According to LAK, a Si atom occupying a B lattice site (SiB) in NaBC (P63/mmc) (1 in 18) has a theoretical maximum bandgap in the neighbourhood of the Fermi energy of 1.175 eV and a theoretical gap between the highest occupied and lowest unoccupied levels of 0.000 eV.
At the PBEsol+D3 level, a neutral F monovacancy (VF) in barium hexafluoroplumbate (BaPbF6) (R-3m) (24-atom cell) shows a total spin moment per cell of 1 μB and a maximum local spin moment of 0.352 μB.